- aqueous cleavage of the Si-O bond of SiF2-O in the ring SiF2O(SiH2O)2 (a cluster model of strained SiO2) by HF with H3O⁺, microsolvated by 3 additional H2O, c(preassociated etchant) = 1 mol/L, associative path: ωB97M-V/SMD//B3LYP-D4 (remark: this method missed its lab check; in ωB97M-V/SMD it lies below a neighboring minimum, so is no barrier from that side) ΔG of TS2 vs. separated reactants (H transfer, 25 °C) 37.6 kJ/mol, G(TS3, Si-O breaking) − ΣG(isolated reactants) at 25 °C 32.3 kJ/mol
- single C-for-Si substitution in the terminating Si plane of IrSi(011), lattice constants ordered b < a < c: RPBE on rescaled rev-vdW-DF2 geometries (remark: the same calculation in rev-vdW-DF2 missed its lab check on pure metals) substitutional defect formation energy (μ_C from gaseous CH4 minus 2 H2, μ_Si from bulk solid Si) 4.23 eV, ΔE_seg (this site minus the equivalent site at 4.5 Å depth) -1.12 eV